Simulation summary

Formula & Case & Theory & Remark & Result \\
\hline
Ge–Si oxidation by H2O2(aq) in SiGe modeled as the GeH3-SiH3 cluster & explicit solvation by 3 extra waters, 1 molar etchant, oxidation in more than one elementary step & LC-ωPBE-D3(BJ)/SMD//B3LYP-D4 & this method missed its lab check & complexation free energy at 25 °C (reactant complex minus separated reactants) 25.0 kJ/mol; ΔG of the pre-cleavage intermediate measured from the separated reactants at 25 °C 106.3 kJ/mol; Gibbs energy of the second transition state relative to the separated reactants (Ge-O forms, Ge-Si breaks, O-O breaks and H transfer, 25 °C) 157.1 kJ/mol; Gibbs free energy of the product complex relative to the separated reactants at 25 °C -397.9 kJ/mol \\
wurtzite Al0.75Sc0.25N with Hf on 4.17% of the cation sites and C on 4.17% of the anion sites & stress-free, one quasi-random Al34Sc12Hf2C2N46 cell, single domain & DFT-HSE06 & the same calculation in r2SCAN+rVV10 missed its lab check & d33 19.5 pm/V; d31 -6.9 pm/V; d15 -2.1 pm/V; d33,f (clamped film, along c) 11.43 pm/V \\
the reaction TiI3* → TiI2* + I* on Si-terminated C54-TiSi2(111) & - & RPBE//rev-vdW-DF2 & - & energy barrier for the surface reaction from the adsorbed initial state 0.18 eV \\
cyclic C(CH2)CCCCHCH adsorbed on the Ru(10-15) surface & - & rev-vdW-DF2 & - & minimum adsorbate–surface C–Ru distance 2.06 Å; max. C-C bond length (adsorbate) 1.49 Å \\
a free-standing (211) film of 5 cation layers cut from antipolar orthorhombic (Pbca) HfO2 & indexed on a 10.0 × 5.2 × 5.0 Å cell, in-plane lattice relaxed, with areas as cut, bare & one-shot HSE06 on r2SCAN+rVV10 orbitals and geometries & not checked against measurements & surface energy γ (mean of both faces) 1.20 J/m2; energy above the bulk monoclinic (P21/c) polymorph 391.2 meV per cation; energy of the parent bulk crystal relative to the bulk monoclinic (P21/c) phase 56.9 meV per cation \\
hydroxylated bixbyite Y2O3(111) (3.1 bridging OH per nm²) with adsorbed SiF4 & molecular adsorption, coverage 0.52 nm⁻² & r2SCAN+rVV10 & - & shortest F-Y bond length between adsorbate and surface 2.40 Å; shortest Si-O bond length between adsorbate and surface 1.64 Å; largest Si-F bond length change upon adsorption 0.155 Å \\
AlH(CH3)Cl* → AlH(CH3)* + Cl* on Al/Ir-terminated IrAl(110) & - & r2SCAN+rVV10//rev-vdW-DF2 & the same calculation in rev-vdW-DF2 missed its lab check & E_TS relative to the gas-phase reactant -3.25 eV \\
amorphous phase of In-Ga-Zn-O with 2:2:1 cation stoichiometry & In atom (bonded to 5 O at 2.04 to 2.15 Å), no defects, quench #8 & r2SCAN with semicore states & such values missed their lab check, which had only other elements; a learned potential made the glass & quadrupole coupling constant C_Q of ¹¹⁵In 170 MHz \\
P42/nmc tetragonal ZrO2, Lu on 18.8% of cation sites, compensating O vacancies on 4.69% of O sites & fully relaxed Zr26Lu6O61 supercell, one special quasi-random structure & HSE06 on r2SCAN+rVV10 geometries & not checked against measurements; the polar phase is strongly distorted; nearer to cubic than to tetragonal & ΔE_HOMO relative to the polar Pca2_1 phase, aligned at the anions -0.01 eV; CBM relative to the polar Pca21 phase's CBM, anion-aligned 0.28 eV \\
RuCp2 adsorbed on α-cristobalite SiO2(101) with 4.9 F per nm² & molecular adsorption, coverage 0.61 nm⁻² & rev-vdW-DF2//r2SCAN+rVV10 & not checked against measurements & adsorption energy, defined as E(adsorbate/surface) − E(surface) − E(free adsorbate) -0.37 eV \\
clean Mo(110) & reaction Mo(CO)6 → Mo(CO)5* + CO* at a full inhibitor layer of methanethiol (bound by MeSH → CH3S* + ½ H2; 7.8 per nm²), in-plane cell area 1.54 nm² & rev-vdW-DF2//r2SCAN+rVV10 & not checked against measurements; from a constrained structure, not a true saddle & transition-state energy relative to the separated reactants 0.84 eV; activation barrier from the adsorbed state 1.22 eV; ΔE‡ shift of the TS level by the inhibitor (inhibited − uninhibited, best site on each) 5.47 eV \\
SiH2Cl2 on free-standing monolayer MoS2 with 1/16 of the top-layer S atoms removed & molecular adsorption, coverage 0.72 nm⁻² & RPBE-D3//r2SCAN+rVV10 & not checked against measurements & adsorption energy, defined as E(adsorbate/surface) − E(surface) − E(free adsorbate) -0.41 eV \\